Computed values

Compound & Case & Functional & Remark & Al 2p3/2 binding energy (referenced to the vacuum level of the adsorbate-free surface, calibrated to one measured line) [eV] \\
\hline
Al$_{2}$O$_{3}$ (amorphous, 7.2 surface OH per nm²) & surface Al atom (bonded to 5 O, and to O of the adsorbate; 1.9 Å below the adsorbate-free surface's top heavy atom) beside intact adsorbed SiMe3(OEt), adsorption density 0.90 nm⁻² & HSE06 ΔSCF on r2SCAN+rVV10 geometries & its lab check passed, but had no case like this; one small patch, and a learned potential made the glass; the surface is metastable, as it has a lower form; its calibration, in a metal, may not carry over & 79.95 \\